{"compound": "tetragonal W2NbB2", "space_group": "P4/mbm, #127", "method": "LAK", "volume per atom [Å^3/atom]": 12.1}